Simulation summary

optB88-vdW//rev-vdW-DF2 predicts that the dissociation of adsorbed RuF5 into adsorbed RuF4 and F on the Ru-covered, Al-terminated RuAl(100) surface (22.3 Ru nm⁻²) (1.07 nm² cell) (remark: the same calculation in rev-vdW-DF2 missed its lab check on clean surfaces' barriers; the layer has a lower arrangement that the search missed; counts from the reactant's rearranged layer; the layer is metastable; further bonds break past the saddle) has a transition-state energy relative to the gas-phase reactant of -5.39 eV and a difference in gas-referenced transition-state energy between the covered and clean surfaces (covered − clean) of 3.18 eV. r2SCAN+rVV10 predicts that a (110) slab in vacuum with 10 cation layers cleaved from bulk rock-salt AlN (space group Fm-3m) (2×2 cell, with 2 H2O taken up on each face per 46 Å² cell) (remark: not checked against measurements) has a d_1,2 (cation layers numbered from the surface, mean of both surfaces) of 1.314 angstrom, a d_2,3 (cation layers numbered from the surface, mean of both surfaces) of 1.495 angstrom, a d_3,4 (cation layers numbered from the surface, mean of both surfaces) of 1.397 angstrom, a d_4,5 (cation layers numbered from the surface, mean of both surfaces) of 1.440 angstrom and a d_5,6 (cation layers numbered from the surface, mean of both surfaces) of 1.414 angstrom.